DFT results

the HfTe$_{4}$ (110) surface [#124] (13.8 Å thick layer) was studied in GGA-PBEsol, where its density of states within about 0.2 eV of the Fermi level equals 0.278 states/eV per atom.
the Rh$_{6}$Sc$_{2}$B (111) surface [#225] (4.6 Å thick layer) was studied in HSEsol, where its density of states within about 0.2 eV of the Fermi level equals 0.618 states/eV per atom.